Calculated properties

- AlGaP2 (P-4m2): GFN1-xTB (tight binding) mixing enthalpy with respect to F-43m AlP and F-43m GaP -46.26 meV/atom
- ordered Al0.25Ga0.75P (P-43m): DFT (LDA) (remark: doubtful: it includes the strain energy of another functional's geometry) mixing enthalpy with respect to F-43m AlP and F-43m GaP 3.056 meV/atom